Calculations on glide on (111) with slip vector 1/2[1-10] in germanium in Fd-3m, cubic (shuffle set) with HSE06 on r²SCAN geometries (remark: not checked against measurements; the cell has little or no gap) yield a unstable stacking fault energy (relaxed only along the normal) of 1602 mJ/m². With HSE06 (relaxed in HSE06), we obtain for H_i in amorphous InGaZnO4 generated with a cooling rate of 3 K/ps (per-site values, averaged) (remark: a learned potential made the glass; not checked against measurements) a lowest single-hop barrier (charge +1, the proton moves to another O) of 0.67 eV. With RPBE//r²SCAN+rVV10, we obtain for the ligand transfer Cl* + CF3COOH → CF3COO* + HCl, which hands CF3COO to a top Cu atom (originally bonded to 3 Cl) on (110) CuCl (lateral cell area of 1.60 nm²) (remark: not checked against measurements; the whole slab distorted, so it may not be the real surface) an adsorption energy before reaction (negative if bound) of 0.17 eV and a reaction energy (from the separated reactants to the separated products, in the surface's lowest form found) of 1.01 eV. With rev-vdW-DF2, we obtain for the Si(CH3)(N(CH3)2) surface species on Mo(110) (remark: this method missed its lab check) a formation energy (against CH4(g), SiH4(g), NH3(g) and H2(g)) of -0.27 eV. Calculations on an O atom (bonded to 2 In and 1 Zn; 2.49 Å from the defect) at an O vacancy (charge +2; the missing O was bonded to 2 In and 2 Zn; nearest metals In at 2.2 Å, Zn at 2.3 Å, Zn at 2.4 Å, In at 2.6 Å and Zn at 3.4 Å) in amorphous indium zinc oxide with an atomic In:Zn ratio of 1:2 with r2SCAN (remark: such values missed their lab check; a learned potential made the glass; includes a lasting rearrangement of the glass) yield a quadrupole coupling C_Q of ¹⁷O of 5.97 MHz and a field-gradient asymmetry η of 0.46. With ωB97M-V/SMD//B3LYP-D4, we obtain for the fifth transition state in the aqueous oxidation of the Si-H bond of SiHF2-H by HO2⁻ (3 further explicit waters, etchant at 1 mol/L, multistep oxidation; at this point: H-O forms, Si-H breaks, O-O breaks and H transfer) (remark: probably too high, as this functional overestimates saddles with a long O-O bond) a Si-H Wiberg bond order (bond to the leaving group) of 0.48, an intrinsic atomic orbital charge on the central Si of 1.57 e and an intrinsic atomic orbital charge on the leaving H of -0.14 e. Calculations on polar orthorhombic (Pca21) HfO2 with Fe on 18.8% of the cation sites and compensating vacancies on 4.69% of the O sites (stress-free, one quasi-random Hf26Fe6O61 cell) with HSE06 (remark: not checked against measurements) yield a calculated band gap (counting any defect levels) of 3.4 eV. Calculations on the F-43m GaAs host with tellurium incorporated at 3.7% of the arsenic lattice positions (8.1×10²⁰ cm⁻³) (neutral dopants in a periodic supercell, undoped r2SCAN lattice parameters, without SOC) with HSE06 on r²SCAN geometries (remark: this method missed its lab check; the sampled k-points may miss some valleys) yield a rise of the absorption edge (undoped host with as many electrons in jellium) of 0.783 eV, an optical effective mass (undoped host with as many electrons in jellium) of 0.202 m_e and a unscreened plasma energy (undoped host with as many electrons in jellium) of 2.36 eV. Calculations on the gas-phase dissociative ionization e⁻ + Si(allyl)Cl3 → SiCl3 + allyl⁺ + 2 e⁻ with PBE0-D3(BJ)//ωB97X-D3(BJ) (remark: not checked against measurements) yield a thermochemical threshold energy at 0 K of 11.30 eV. With r2SCAN, we obtain for ZrTiAs in I4/mmm, tetragonal (structure optimized with r2SCAN) a ballistic conductance per area (across the (001) plane) of 0.191 ×10¹⁵ S/m², a ballistic conductance per area (across the (100) plane) of 0.532 ×10¹⁵ S/m², a ballistic conductance per area (across the (110) plane) of 0.473 ×10¹⁵ S/m², a ballistic conductance per area (across the (101) plane) of 0.519 ×10¹⁵ S/m² and a ballistic conductance per area (across the (111) plane) of 0.469 ×10¹⁵ S/m². With HSE06, we obtain for a near-interface Si dangling bond with three O back-bonds at SiO2/Si-strained Si0.75Ge0.25(110) (4.3 Å into the amorphous SiO2 from interface 2, total charge +1, reaction: Si-H + H on an anion → bare Si + H2) (remark: one path at one site in one model; this method missed its lab check) an energy of the initial state relative to the neutral dangling bond alone, H2 in the gas and a hole at the valence edge of Si0.75Ge0.25 of -1.06 eV, an energy of the transition state relative to the neutral dangling bond alone, H2 in the gas and a hole at the valence edge of Si0.75Ge0.25 of -0.12 eV and an energy of the final state relative to the neutral dangling bond alone, H2 in the gas and a hole at the valence edge of Si0.75Ge0.25 of -0.30 eV. With DD-RSH-CAM, we obtain for Hf incorporated on the Si sublattice in disilicon dinitride oxide in Cmc21, orthorhombic (remark: spin-orbit coupling matters here, and is left out; less sure for a partly filled d or f shell; a charge may not be stable; the carriers may be the host's own; the host's gap may be too wide) a transition level above valence band (-2/-3) of 7.89 eV and a transition level below conduction band (-2/-3) of 0.22 eV. Calculations on the gas-phase reaction Ru(iPr-amd)3 → Ru(iPr-amd)2 + iPr-amd (iPr-amd: N,N'-diisopropylacetamidinato) with a collision-limit estimate on ωB97M-V//PBE0-D3(BJ) (remark: not checked against measurements) yield a log10 of an upper bound on the high-pressure rate constant in s⁻¹ (200 °C) of -10.9, a log10 of an upper bound on the high-pressure rate constant in s⁻¹ (300 °C) of -5.0 and a log10 of an upper bound on the high-pressure rate constant in s⁻¹ (400 °C) of -0.9. Calculations on a Zn vacancy plus added H near the amorphous Al2O3/amorphous InGaZn4O7 interface (d_int = 2.4 Å (in a-InGaZn4O7, from interface #1)) with HISS (remark: one site in one model; includes a wider rearrangement of the stack; not checked against measurements) yield a passivation reaction energy (negative if exothermic) exchanging atoms with H2 molecules (Fermi level at mid-gap of amorphous InGaZn4O7) of -2.36 eV. Calculations on tetrakis(dimethylamido)hafnium adsorbed on a full inhibitor layer of methanethiol (bound by MeSH → CH3S* + ½ H2; 6.3 per nm²), less one molecule per cell, on clean Ru(0001) surface (1.57 nm² surface unit cell, gas-phase pressure of 10 Pa) with transition-state theory on r²SCAN+rVV10 (remark: not checked against measurements; the inhibitors move aside, over an unknown barrier; with estimated vibrations) yield a log10 of the equilibrium fractional coverage by the intact molecule, ignoring reactions (250 °C) of -11.2. Calculations on a suspended (110)-oriented film, 0.67 nm in thickness, of tungsten in Im-3m, cubic (3 monolayers, 300 K, transport along [001]) with RPBE on rescaled r²SCAN geometries (remark: not checked against measurements) yield a ballistic conductance per width of 11.4 G₀/nm, a ballistic conductance per cross-sectional area of 1.31 ×10¹⁵ S/m², a ratio to the bulk's ballistic conductance per area of 1.45 and a ratio to the bulk's conductivity (at the same constant relaxation time) of 1.12. With transition-state theory on rev-vdW-DF2//r²SCAN+rVV10, we obtain for the etch step Cl2(g) → Cl (held as an anion, near the surface but with no covalent bond to it) + Cl (on the site's own Si and its neighbour Si), with the surface's Si-Si (the named bond) parted (the first reaction of Cl2 near the Si-Si dimer bond of (*Ge)(*Si)(*SiCl)SiCl; Ge in place of one of the site's Si neighbours) on Si(100)-(2×1):Cl with one Cl on each dimer atom (lateral cell area of 1.18 nm²) (remark: r2SCAN+rVV10 missed its lab check on barriers; another bond may react more easily) a log10 of the rate of crossing the barrier in s⁻¹ (from the gas at 1 Torr, per free site, 25 °C) of -4.8, a log10 of the rate of crossing the barrier in s⁻¹ (from the gas at 1 Torr, per free site, 250 °C) of -1.7, a log10 of the rate of crossing the barrier in s⁻¹ (from the gas at 1 Torr, per free site, 600 °C) of 0.1, a log10 of the rate constant of crossing the barrier in s⁻¹ (from the adsorbed state, 25 °C) of 2.4 and a log10 of the rate constant of crossing the barrier in s⁻¹ (from the adsorbed state, 250 °C) of 6.3. With PBEsol, we obtain for layered hexagonal (held flat) AlN with Sc on 33.3% of the cation sites (clamped to the wurtzite phase's (0001) plane at 0% biaxial strain, one quasi-random Al32Sc16N48 cell) (remark: not checked against measurements) an energy relative to the wurtzite film of 185.4 meV per formula unit. With transition-state theory on RPBE//r²SCAN+rVV10, we obtain for the ligand transfer F* + SiCl4 → Cl* + SiFCl3, which hands Cl to a top Hf atom (originally bonded to 6 F) on amorphous HfOF2 (1.39 nm² cell) (remark: r2SCAN+rVV10 missed its lab check on barriers; a higher saddle may lie on the way; one site of one small amorphous model) a log10 of the rate of crossing the barrier in s⁻¹ (from the gas at 1 Torr, per free site, 150 °C) of -17.3, a log10 of the rate of crossing the barrier in s⁻¹ (from the gas at 1 Torr, per free site, 250 °C) of -13.8 and a log10 of the rate of crossing the barrier in s⁻¹ (from the gas at 1 Torr, per free site, 350 °C) of -11.5. Calculations on Si substituting for C at the (111) coherent twin boundary in carbon in Fd-3m, cubic (charge state 0) with PBEsol on r²SCAN geometries (remark: not checked against measurements) yield a segregation energy (on the site nearest the fault plane, negative if bound) of -0.211 eV. Calculations on dissociative electron capture by gaseous AlH2(CF3) to form the AlH2⁻ anion and neutral CF3 with r²SCAN-D4//ωB97X-D3(BJ) (remark: not checked against measurements) yield a thermochemical threshold energy at 0 K of 2.16 eV. Calculations on a vacuum-separated HfO2 (101) slab containing 6 cation planes and constructed from the tetragonal structure (space group P42/nmc) (hkl for a 3.6 × 3.6 × 5.2 Å cell, adsorbate-free, 2 Hf → Gd substitution + 1 O vacancy per 45 Å² cell, Gd in cation layer 2 (surface = 1)) with PBEsol on r²SCAN+rVV10 geometries (remark: not checked against measurements; the doped film is only metastable) yield a solution energy (taking up bixbyite Gd2O3 and giving off monoclinic HfO2) of -0.716 eV per Gd and a change on doping in the vacuum-level step (face near the dopants minus far face) of -1.12 eV. With LDA on r²SCAN+rVV10 geometries, we obtain for a vacuum-separated ZrO2 (100) slab containing 6 cation planes and constructed from the antipolar orthorhombic structure (space group Pbca) (indexed using lattice constants 10.1 × 5.3 × 5.1 Å, uncoated, variable-cell relaxation in plane, as-cut area basis) (remark: not checked against measurements) a surface energy (mean of both faces) of 2.0 J/m2, an energy relative to the bulk monoclinic (P21/c) phase of 569.5 meV per cation, an energy of the crystal that it was cut from relative to the bulk monoclinic (P21/c) phase of 26.4 meV per cation and a magnitude of the difference between its faces' vacuum levels of 0.00 eV. Calculations on an O vacancy defect in low quartz (silica) (net spin moment: 1 μB for charge +1, 0 μB for charge 0, metastable defect configuration for charge 0) with r2SCAN (remark: one charge is never the lowest (negative U); such energies were too low in their lab check) yield a vertical emission energy if radiative (electron capture at charge +1) of 1.04 eV, a vertical photoionization energy (electron release from charge 0) of 3.99 eV, a vertical emission energy if radiative (hole capture at charge 0) of 2.62 eV and a vertical photoionization energy (hole release from charge +1) of 5.57 eV. With r²SCAN on HSE06 geometries, we obtain for an In vacancy defect in bixbyite indium oxide (charge +1, spin 1, on the In site with 6 O at a mean 2.19 Å, about C1 symmetry, nucleus: In with 6 O at 2.13 to 2.20 Å, 2.17 Å from the atom with the most spin) (remark: a lower, rearranged state exists; the state is in doubt; the isotropic part lacks core polarization) an isotropic ¹¹⁵In hyperfine coupling a of -68.2 MHz and an axial ¹¹⁵In hyperfine coupling b (A∥ = a + 2b) of 0.51 MHz. Calculations on an O vacancy occupied by two H in amorphous In-Ga-Zn oxide with In:Ga:Zn = 5:1:3 (per-site values, averaged) with HSE06 (relaxed in HSE06) (remark: a learned potential made the glass; not checked against measurements; a larger cell would probably lower r2SCAN's barrier at most sites) yield a lowest single-hop barrier (charge 0, from two H on metals to one H on metal and a hydroxyl) of 1.37 eV and a lowest single-hop barrier (charge 0, from two H on metals to H2) of 1.13 eV. With PBEsol, we obtain for Pca2₁ HfO2 ((111) film, +2% biaxial strain, homogeneous switching with exchange of the polar and spacer layers) (remark: not checked against measurements) a switching barrier of 63.5 meV per formula unit and a spontaneous polarization (half the charge switched along c) of 49.2 μC/cm². Calculations on gaseous Ga(NMe2)3 with RPBE//r²SCAN+rVV10 (remark: only r2SCAN+rVV10 has a lab check's verdict) yield a dimerisation energy (per dimer, negative if bound) of -0.44 eV. Calculations on Cu self-diffusion along the Σ19 (331)[1-10] symmetric tilt grain boundary in fcc Cu with PBEsol (remark: the same calculation in r2SCAN missed its lab check) yield a migration barrier of the Cu vacancy (along [1-10]) of 0.31 eV, a migration barrier of the Cu vacancy (along [11-6]) of 0.36 eV, a migration barrier of the Cu self-interstitial (along [1-10]) of 0.36 eV and a migration barrier of the Cu self-interstitial (along [11-6]) of 0.51 eV. With rev-vdW-DF2, we obtain for Rh(211) with adsorbed CH2CHCHCH2O a shortest bond from adsorbate C to surface Rh of 2.11 Å, a shortest bond from adsorbate O to surface Rh of 2.06 Å, a longest C-C bond length within the adsorbate of 1.51 Å and a C-O bond length within the adsorbate of 1.45 Å. With HSE06 + transition-state theory with a kT/h prefactor, we obtain for a single oxygen vacancy near the interface between (100)-oriented orthorhombic Hf0.5Zr0.5O2 and the amorphous Al2O3 beneath it (0.0 Å into the amorphous Al2O3 from interface 1, total charge +1, reaction: H in the O vacancy → the vacancy + H on a nearby anion) (remark: one path at one site in one model; not checked against measurements) a log10 of the zero-point-corrected forward rate per second (at 125 °C) of -20.1 and a log10 of the zero-point-corrected forward rate per second (at 400 °C) of -6.4. Calculations on polar orthorhombic (Pca21) ZrO2 with La on 6.25% of the cation sites, Si on 3.12% of the cation sites and compensating vacancies on 1.56% of the O sites (stress-free, one quasi-random Zr29La2SiO63 cell) with HSE06 (remark: not checked against measurements; the polar phase is strongly distorted; uncertain, as one strain is very soft) yield a Hill bulk modulus of 167 GPa and a Hill shear modulus of 73 GPa.